* Sc6In2O (space group Fm-3m): hybrid DFT (HSE06) calculated energy gap 0.00 eV
* BaAgCuSb2, (100)-oriented film, thickness: approx. 7 Å, indexing: ordered cell, substitution: Au for outermost Cu: HISS E_vac − EF 4.26 eV
* Bi2O2BrI, neutral I antisite on the Br site (I(Br)) in a sheet, supercell of 24 atoms: hybrid DFT (HSE06) (remark: doubtful) electron affinity χ 4.68 eV
* double perovskite Ca2CrSbO6: WC (remark: doubtful) harmonic mean of the directional hole effective masses 2.442 m_0
* Y3Ni7Ge4 (space group C2/m), neutral Ni-on-Ge antisite (6-fold site), 28-atom cell: HISS electronic DOS in a window of about ±0.4 eV centered on the Fermi energy 0.442 states/eV per atom
* Y2Sc5InN8 (space group P4/mmm), neutral N vacancy (next to 2 In, 2 Sc and 2 Y), 32-atom cell, from the pure elements: r2SCAN+D3(BJ)-ATM energy of formation 2.55 eV
* LaIrGe (space group P213), (001) surface, 9.7 Å film: HSEsol+SOC (remark: doubtful: it includes the strain energy of another functional's geometry) surface energy γ 1.46 J/m^2
* SnGe3Si (space group R3m), P substituting for Sn (site 1 of 2), 1 in 6: OFR2 electronic DOS in a window of about ±0.4 eV centered on the Fermi energy 0.164 states/eV per atom
* Zn5SSe2Te2 (space group I-4m2): Stillinger-Weber (force field) second-order elastic constant C44 35.70 GPa, νH 0.323, aggregate compressional wave velocity VP 4.870 km s⁻¹, speed of sound (shear waves, polycrystal) 2.491 km s⁻¹, Debye characteristic temperature from elastic data 285.9 K
* (11-20)-oriented AlB2 surface (space group P6/mmm), 9.0 Å thick film: DFT (PBEsol) E_vac − EF 4.85 eV
* Pt5P2 (space group C2/c), (001) surface, 11.0 Å film: r2SCAN+SOC E_vac − EF 4.86 eV
* BaSr3In2Ga2O10 (space group P1): DFT (r2SCAN) (remark: doubtful) harmonic mean of the directional hole effective masses 0.723 m_0
* chalcopyrite CuGaSe2 (space group I-42d), (110) surface, 4.0 Å film: PBEsol+D3 calculated energy gap 1.97 eV [measured: bulk CuGaSe2 (I-42d): band gap 1.69 eV (single crystal, listed with 7.7 K photoluminescence data)]
* Ta5BGe3 (space group P63/mcm): rev-vdW-DF2 electronic DOS in a window of about ±0.4 eV centered on the Fermi energy 0.425 states/eV per atom
* (100)-oriented Hf3RhCo2 surface (space group Cmmm), 6.7 Å thick film: DFT (r2SCAN) surface energy γ 1.72 J/m^2
* In2AlAs3 (space group C222_1): HISS calculated Eg (direct) 1.555 eV
* CaLa5Au6 (space group Immm), (001) surface, 15.7 Å film: hybrid DFT (HSE06) (remark: doubtful: it includes the strain energy of another functional's geometry) surface energy γ 0.74 J/m^2
* stannite-type Ag2ZnSnS4, Pb at the Sn position (Pb(Sn)), on 1 of 4 sublattice sites: B3LYP calculated largest Eg near the Fermi energy 1.157 eV, calculated highest occupied to lowest unoccupied eigenvalue gap 1.157 eV
* MgB4 (space group Pnma): GW (G0W0 from r2SCAN) calculated largest Eg near the Fermi energy 0.736 eV, calculated highest occupied to lowest unoccupied eigenvalue gap 0.736 eV
* Ag4Hg2SiGeSe4Te4 (space group C2): DFT (r2SCAN) harmonic mean of the directional hole effective masses 0.151 m_0, ΔH_mix relative to Ag2HgGeSe2Te2 (C2) and Ag2HgSiSe2Te2 (C2) 0.545 meV atom⁻¹
* (100)-oriented TiTa surface (space group Cmmm), 4.6 Å thick film: SevenNet-0 (machine-learned potential) surface energy γ 1.79 J/m^2
* (110)-oriented Ti4CoPd surface (space group P4/mmm), 8.5 Å thick film: DFT (PBEsol) E_vac − EF 4.12 eV
* (100)-oriented TaP surface (space group I4_1md), 6.6 Å thick film: DFT (r2SCAN) E_vac − EF 4.95 eV
* GaS (space group R-3m), Te at the S position (Te(S)), on 1 of 26 sublattice sites: PET-MAD-S 1.6 (machine-learned potential) (remark: doubtful: it includes the strain energy of another functional's geometry) substitution energy E_sub 1.00 eV